DFT results

Calculations on a neutral vacant gallium site (next to 3 Au and 7 Cu) in Au$_{3}$Cu$_{7}$Ga$_{4}$ [P$\bar{1}$] (28-atom cell) with r2SCAN+rVV10 yield an electronic DOS in a window of about ±0.4 eV centered on the Fermi energy of 0.297 states/eV per atom. With DFT-PBEsol, we obtain for ordered BeZnTe$_{1.5}$S$_{0.5}$ [Cm] an isotropic aggregate V$_{P}$ of 4.410 km/s, an aggregate shear-wave velocity V$_{S}$ of 2.443 km/s and a θ$_{D}$ from elastic constants of 285.6 K. With r2SCAN+rVV10, we obtain for tungsten-site scandium (site 1 of 2) in NbW$_{2}$MoTe$_{8}$ [P3m1] (1 in 6) an electronic DOS in a window of about ±0.4 eV centered on the Fermi energy of 0.426 states/eV per atom. Calculations on neutral interstitial hydrogen in Sr$_{2}$SnI$_{6}$ [R$\bar{3}$m] (36-atom cell) with DFT (LDA) yield a M$_{tot}$ per cell of 1 Bohr magnetons and a largest on-site spin moment of 0.454 Bohr magnetons. Calculations on selenium-site tellurium (6-fold site) in Sc$_{6}$ZrSe$_{8}$ [I4/mmm] (1 in 16) with AM05 yield an electronic DOS in a window of about ±0.4 eV centered on the Fermi energy of 0.565 states/eV per atom. With SevenNet-0 (machine-learned potential), we obtain for Ba$_{3}$LaO$_{4}$ [C2/m] a compression modulus of 66 GPa. Calculations on Cl substituting for Se (site 4 of 8) in Hf2ZrTiSe8 [P1] (1 in 16) with r2SCAN+D3(BJ) yield a cell parameter a of 3.693 Å, a unit cell dimension b of 6.399 Å, a unit cell dimension c of 12.86 Å, an average bond length at the dopant site (3 nearest neighbors) of 2.661 Å and a volume change per atom of -0.885 %. Calculations on lanthanum-site yttrium in La$_{2}$Pd$_{3}$AuAs$_{4}$ [C222] (1 in 6) with PET-OMAD-S (machine-learned potential) (remark: doubtful: it relaxed to a cell whose proportions differ from the given one's by over 8%) yield a substitutional energy of 0.7 eV. With DFT-PBEsol, we obtain for the (001) Sc$_{2}$Ti$_{2}$CBi$_{2}$ surface [I4/mmm] (22.3 Å film) an E$_{surf}$ of 0.6 J m⁻². Calculations on the (001) AgCuO$_{2}$ surface [P2$_{1}$/c] (12.0 Å film) with DFT (LDA) yield a WF of 5.9 eV. With PET-OMat-S+D3(BJ) (machine-learned potential), we obtain for GaAl2B2As5 [R3m] an elastic modulus C$_{44}$ of 41.43 GPa, a Hill-averaged Poisson ratio of 0.266, a Vickers hardness (empirical model) of 7.293 GPa, an isotropic aggregate V$_{P}$ of 5.785 km/s, an aggregate shear-wave velocity V$_{S}$ of 3.265 km/s and a θ$_{D}$ from elastic constants of 404.8 K. Calculations on a neutral vacant zirconium site in Zr$_{4}$FeGa [P4/mcc] (24-atom cell) with HISS yield an electronic DOS in a window of about ±0.4 eV centered on the Fermi energy of 0.768 states/eV per atom. Calculations on the (100) Hf$_{2}$AgZn$_{2}$ surface [P4/mbm] (10.0 Å film) with PET-OMat-S (machine-learned potential) yield an E$_{surf}$ of 1.7 J m⁻². Calculations on Pt$_{7}$Pd$_{2}$ [P$\bar{3}$1m] with HISS yield a theoretical band-gap energy of 0.0 eV. Calculations on Ga substituting for Zn (site 2 of 3) in Mg3Zn3S4Se2 [P3m1] (1 in 12) with DFT (LDA) (remark: doubtful: the moment doesn't fit the electron count, so bands are partly filled on this k-mesh) yield a M$_{tot}$ per cell of 0.738 Bohr magnetons and a largest on-site spin moment of 0.156 Bohr magnetons. With DFT (r2SCAN), we obtain for HgAl$_{2}$Ga$_{2}$Sb$_{4}$Te [Pm] a ΔH$_{f}$ of -0.2 eV atom⁻¹.